[HSE06 on r2SCAN geometries] InGaZnO4 (amorphous, low density, 4.75 g/cm³), O atom (bonded to 1 In, 2 Ga and 1 Zn; to 2 Ga and 1 Zn without the defect; 3.72 Å from the defect) at an O vacancy (charge +2; the missing O was bonded to 2 In, 1 Ga and 1 Zn; nearest metals Ga at 2.1 Å, In at 2.2 Å, In at 2.7 Å, Zn at 2.9 Å and Ga at 3.1 Å) (remark: such values missed their lab check; a learned potential made the glass; includes a lasting rearrangement of the glass): oxygen-17 quadrupolar coupling C_Q = -3.81 MHz